Task: estimate the optPBE-vdW result for Hg substituting for Al in Rh3Al [I4/mmm] (1 in 8) (remark: doubtful: it includes the strain energy of another functional's geometry).
Answer: substitution energy E_sub 2.83 eV

Q: What does DFT (LDA) give for Pt at the Ni position (Pt_Ni) in rhombohedral Ni3Mg2B [R-3m, #166] (1 out of 12) (remark: doubtful: it includes the strain energy of another functional's geometry)?
A: The substitution energy E_sub is -0.72 eV.

Task: estimate the AM05 result for Ga at the Li position (Ga_Li) in ilmenite-type lithium niobate (1 out of 8) (remark: doubtful: it includes the strain energy of another functional's geometry).
Answer: substitution energy E_sub 3.29 eV

Q: What does DFT-PBEsol give for Pd at the Ti position (Pd_Ti) in rock-salt titanium carbide (1 out of 16)?
A: The substitution energy E_sub is 4.91 eV.

Q: What does DFT-HSE06 give for O at the F position (O_F) (site 2 of 3) in orthorhombic Y2FrF7 [Cmmm, #65] (1 out of 21)?
A: The substitution energy E_sub is 4.11 eV.

Task: estimate the optB88-vdW result for Al at the Zn position (Al_Zn) in rhombohedral ZnRh3La2 [R-3m, #166] (1 out of 4) (remark: doubtful: it includes the strain energy of another functional's geometry).
Answer: substitution energy E_sub -0.97 eV

Q: What does DFT-PBEsol give for Ga at the Al position (Ga_Al) in TiSi2-type Al2Ru (1 out of 32)?
A: The substitution energy E_sub is 0.33 eV.

Task: estimate the DFT-PBEsol result for Se at the Br position (Se_Br) (site 1 of 3) in orthorhombic CuK2Br3 [Pnma, #62] (1 out of 24).
Answer: substitution energy E_sub 2.19 eV

Task: estimate the DFT-PBEsol result for Cr at the Al position (Cr_Al) in L21 AlCo2Ta (1 out of 8).
Answer: substitution energy E_sub 1.84 eV

Task: estimate the MACE-MPA-0 (machine-learned potential) result for P at the Se position (P_Se) in cubic In3Se4 [P-43m, #215] (1 out of 16).
Answer: substitution energy E_sub 0.38 eV

Task: estimate the DFT-PBEsol result for Nb substituting for La in La2BiO2 [I4/mmm] (1 in 10).
Answer: substitution energy E_sub 3.83 eV

Task: estimate the PET-OMat-S (machine-learned potential) result for Pb substituting for Ga (6-fold site) in Y3Cu2Ga9 [C2/m] (1 in 18).
Answer: substitution energy E_sub 1.19 eV